- Hf5ZrZn2O2 (space group Amm2): MACE-MPA-0 (machine-learned potential) formation energy -1.2 eV/atom
- Ti3CN2 (space group P4/nmm), neutral C vacancy, 48-atom cell: HISS electronic density of states near the Fermi level (within about 0.4 eV) 0.269 states/eV per atom
- ZrMoO₄ (space group Cmmm, #65), (100) face, film thickness 10.0 Å: HISS (remark: doubtful: this k-mesh is coarse for a metal) work function Φ 5.4 eV
- PtGaSi (space group F4̄3m, #216), neutral gallium vacancy, 48-atom cell, chemical potentials of the pure elements: hybrid DFT (HSE06) (remark: doubtful: it includes the strain energy of another functional's geometry) E_form 1.6 eV
- Ir₄MgCd₂Si (space group Amm2, #38): r²SCAN-L electronic density of states near the Fermi level (within about 0.4 eV) 0.404 states/eV per atom
- Ru2GeSi (space group Fm-3m), (110) surface, 8.4 Å film: WC (remark: doubtful) electronic density of states near the Fermi level (within about 0.2 eV) 0.489 states/eV per atom
- FeCoNi₃ (space group Cmcm, #63), (010) face, film thickness 17.3 Å: DFT (PBEsol) electronic density of states near the Fermi level (within about 0.2 eV) 0.980 states/eV per atom, spin polarisation in the vicinity of the Fermi level -66.16 %, maximum local spin moment 2.715 μ_B
- MoIr₆Rh (space group P6̄m2, #187), neutral boron in an interstitial position, 24-atom cell, chemical potentials of the pure elements: TM (remark: doubtful: it includes the strain energy of another functional's geometry) E_form 1.4 eV